When the gas-phase dissociative electron attachment e⁻ + SiH(SiH3)2 → SiH3SiH + SiH3⁻ is calculated with B2GP-PLYP-D3(BJ)//ωB97X-D3(BJ) (remark: not checked against measurements), the thermochemical threshold energy at 0 K is 1.38 eV.